DFT results

Sb3Zr5(001) (Pnma), outermost layer half a plane of Sb, subsurface Zr by r2SCAN meta-GGA → electron work function 3.81 eV
TiAl3 (titanium trialuminide) (I4/mmm), (101)-oriented surface, outermost layer half a plane of Al, subsurface Al, Ti, Al, Al, Al and Ti by r2SCAN meta-GGA → electron work function 4.39 eV
full-Heusler GeMnRu2(111), outermost layer Ge, subsurface Ru by r2SCAN meta-GGA → electron work function 5.17 eV
Ti6In2N (P4/mmm), (100) surface, ending in Ti4N over Ti2In2 by r2SCAN meta-GGA → electron work function 3.78 eV
Co2MgSi(100) (P4/mmm), outermost layer MgSi, subsurface 2 Co by r2SCAN meta-GGA → electron work function 3.41 eV
O12Ru3Sr(01-12) (R3c), outermost layer O, subsurface O and Ru by r2SCAN meta-GGA → electron work function 5.67 eV
Pt3Sc2Si2(010) (Pbam), outermost layer Sc, subsurface Si by r2SCAN meta-GGA → electron work function 3.68 eV
AsCuGeSe(10-11) (R3m), outermost layer half a plane of Se, subsurface Ge by r2SCAN meta-GGA → electron work function 4.62 eV
Mn11Pd21(100) (P4/mmm), outermost layer MnPd7, subsurface Mn4Pd4 by r2SCAN meta-GGA → electron work function 4.71 eV
Ce4S22Tm11(001) (C2/m), outermost layer S, subsurface S and 2 S by r2SCAN meta-GGA → electron work function 5.37 eV
CuO2Se2Sr2Zn(10-11) (P3m1), outermost layer O, subsurface Sr by r2SCAN meta-GGA → electron work function 3.35 eV
NbS (niobium monosulfide) (P-6m2), (0001)-oriented surface, outermost layer Nb, subsurface S by r2SCAN meta-GGA → electron work function 4.42 eV
ZrFe2Zn20 (Fd-3m), (111) surface, ending in half a plane of Zn over 3 Zn by r2SCAN meta-GGA → electron work function 4.34 eV
GaLa2Ni4Sb3(100) (P-4m2), outermost layer LaNi2Sb2, subsurface LaNi2GaSb by r2SCAN meta-GGA → electron work function 3.98 eV
STeU(100) (Pnma), outermost layer U, subsurface S by r2SCAN meta-GGA → electron work function 3.91 eV
Al3CoLu2(10-11) (P63/mmc), outermost layer half a plane of Lu, subsurface Lu and 2 Al by r2SCAN meta-GGA → electron work function 3.05 eV
Al5Ba5Sn(10-10) (P-6m2), outermost layer Al, subsurface Ba2Sn by r2SCAN meta-GGA → electron work function 2.69 eV
V6Ni16Si7 (Fm-3m), (111) surface, ending in 3 Ni over Ni2Si4 by r2SCAN meta-GGA → electron work function 4.70 eV
half-Heusler RhSnTa(100), outermost layer half a plane of Rh, subsurface TaSn by r2SCAN meta-GGA → electron work function 4.01 eV
Cu2S2Tl(101) (I4/mmm), outermost layer half a plane of Tl, subsurface Cu by r2SCAN meta-GGA → electron work function 4.48 eV
Ga4Ni3RhY2(001) (P-4m2), outermost layer Y, subsurface Ni by r2SCAN meta-GGA → electron work function 2.69 eV
La4Ge3 (I-43d), (100) surface, ending in Ge over 2 La by r2SCAN meta-GGA → electron work function 3.63 eV
AuHoPb(111) (F-43m), outermost layer Pb, subsurface Au by r2SCAN meta-GGA → electron work function 4.13 eV
ScTi2N3 (Immm), (011) surface, ending in half a plane of Sc over N by r2SCAN meta-GGA → electron work function 2.15 eV
CaCrOTe2(20-1) (C2/m), outermost layer half a plane of Cr, subsurface Te by r2SCAN meta-GGA → electron work function 5.03 eV
CuIrMg3PdY3(10-10) (P-6), outermost layer half a plane of Mg, subsurface MgCu by r2SCAN meta-GGA → electron work function 3.33 eV
C40 tantalum disilicide(10-10) (P6422), outermost layer 2 Si, subsurface Si by r2SCAN meta-GGA → electron work function 4.47 eV [expt.: TaSi2 (P6222): work function = 4.71 eV (298 K)]
Se6Sr5Y(10-1) (C2/m), outermost layer Se, subsurface Sr5YSe4 by r2SCAN+rVV10 → electron work function 1.93 eV
AgMg11Sr(001) (C2/m), outermost layer half a plane of SrMg2, subsurface 2 Mg by r2SCAN meta-GGA → electron work function 3.11 eV
CrB-type GaSc(010), outermost layer Sc, subsurface Ga by r2SCAN meta-GGA → electron work function 3.27 eV
MoN (molybdenum mononitride) (Pnma), (101)-oriented surface, outermost layer N, subsurface 2 Mo by r2SCAN meta-GGA → electron work function 3.74 eV [expt.: MoN (phase not stated): work function = 5.33 eV (capacitor top electrode material)]
Co8Ge(301) (I4/mmm), outermost layer Co8Ge, subsurface Co8Ge by r2SCAN meta-GGA → electron work function 4.92 eV